DFT results

Q: What does r2SCAN+rVV10 give for the reaction Al-O + H2 → Al-H + H-O of one molecule with one Al-O bond in amorphous HfAl2O5 (at one 1.66 Å bond picked for a low transition state, with the attacked Al bonded to 4 O, and the leaving O to 2 Al at an angle of 139° to the bond, before the molecule comes) (remark: a learned potential made the glass)?
A: The Bader effective charge of the Al being attacked is 2.48 e and the atoms-in-molecules (AIM) net charge of the leaving oxygen is -1.62 e.